DFT results

HSE06 on r2SCAN geometries gives an O atom (bonded to 3 In and 1 Zn; 3.27 Å from the defect) at an O vacancy (charge +2; the missing O was bonded to 4 In; nearest metals In at 2.3 Å, In at 2.3 Å, In at 2.6 Å, In at 2.6 Å and In at 3.3 Å) in amorphous In-Ga-Zn oxide (In:Ga:Zn = 4:2:3) (remark: such values missed their lab check; a learned potential made the glass) an oxygen-17 quadrupolar coupling C_Q of -2.90 MHz.
r2SCAN+rVV10 gives monoclinic (P21/c) Hf0.5Zr0.5O2 with Ge on 9.38% of the cation sites (stress-free, one quasi-random Zr15Hf14Ge3O64 cell) a mean static dielectric constant at fixed strain of 18.8, a lowest principal static κ at fixed strain of 15.9, an intermediate principal static dielectric constant at constant strain of 19.2 and a largest principal static dielectric constant at fixed strain of 21.3.